CaF2-type UN2(111) surface, film thickness 18.1 Å by LDA+SOC -> E_vac − E_VBM 5.65 eV
Tl2PtCl5Br in I4mm, (100) surface, 10.4 Å film by hybrid DFT (HSE06) -> E_vac − E_VBM 7.65 eV
CaBiO2I(110) surface in No. 63, film thickness 20.9 Å by DFT (PBEsol) -> E_vac − E_VBM 5.24 eV
TiSi3C4 in Cm, (010) surface, 7.8 Å film by DFT-LDA -> E_vac − E_VBM 5.13 eV
BaZrN2, (100) slab, approximately 10 Å thick by vdW-DF3-opt1 -> E_vac − E_VBM 2.94 eV
Sc2Se2Te in Immm, (100) surface, 3.9 Å film by HSEsol -> E_vac − E_VBM 5.93 eV
Ga3Al2PSb4 in R3m, (11-20) surface, 6.4 Å film by HISS+SOC (remark: doubtful: this k-mesh is coarse for a metal) -> E_vac − E_VBM 5.43 eV
BeHgS2(110) surface in No. 122, film thickness 5.8 Å by DFT (PBEsol) -> E_vac − E_VBM 6.27 eV